Computed values

| Formula | Symmetry | Theory | Remark | Calculated excitonic binding energy entering the optical bandgap [eV] |
|---|---|---|---|---|
| ZnAlSbTe | Pmn21 | the Wannier-Mott model (on r²SCAN's masses and permittivity) | by the Wannier-Mott model | 0.01 |
| wurtzite aluminum phosphide | - | the Wannier-Mott model (on r²SCAN's masses and permittivity) | by the Wannier-Mott model | 0.04 |
| ZnBe3Se4 | I-42m | the Wannier-Mott model (on r²SCAN's masses and permittivity) | by the Wannier-Mott model | 0.08 |
| cristobalite-like germanium diselenide | I-42d | the Wannier-Mott model (on r²SCAN's masses and permittivity) | by the Wannier-Mott model | 0.05 |
| BeAl4Te7 | P21 | the Wannier-Mott model (on r²SCAN's masses and permittivity) | by the Wannier-Mott model | 0.07 |
| Th5SnO12 | Pca21 | the Wannier-Mott model (on r²SCAN's masses and permittivity) | by the Wannier-Mott model | 0.34 |
| MgZn2Al3Sb3Te3 | P21 | the Wannier-Mott model (on r²SCAN's masses and permittivity) | by the Wannier-Mott model | 0.02 |
| CaGeSe2 | Pm | the Wannier-Mott model (on r²SCAN's masses and permittivity) | by the Wannier-Mott model | 0.02 |
| Li2CaSi4S4 | P-3m1 | the Wannier-Mott model (on r²SCAN's masses and permittivity) | by the Wannier-Mott model | 0.04 |
| Rb4Au3Br | Im-3m | the Wannier-Mott model (on r²SCAN's masses and permittivity) | by the Wannier-Mott model | 0.09 |
| 3C-SiC | F-43m | the Wannier-Mott model (on r²SCAN's masses and permittivity) | by the Wannier-Mott model | 0.07 |
| cubic gallium nitride | - | the Wannier-Mott model (on r²SCAN's masses and permittivity) | by the Wannier-Mott model | 0.05 |
| GeSiB5 | C2 | the Wannier-Mott model (on r²SCAN's masses and permittivity) | by the Wannier-Mott model | 0.07 |